## amorphous Si66Ca34 oxynitride with 59% N
r2SCAN+rVV10 results
remark: a learned potential made the glass
isochoric specific heat capacity from harmonic phonons at 500 K: 0.905 kJ/(kg K)
isochoric specific heat capacity from harmonic phonons at 600 K: 0.957 kJ/(kg K)

## amorphous Ti0.64Y0.36O1.82
r2SCAN+rVV10 results
remark: a learned potential made the glass
minimum thermal conductivity κ_min at 300 K from the Cahill model: 1.2 W/m-K
Cahill–Pohl κ_min(T → ∞): 1.4 W/m-K
longitudinal sound velocity: 6.44 km/s
transverse acoustic velocity: 3.33 km/s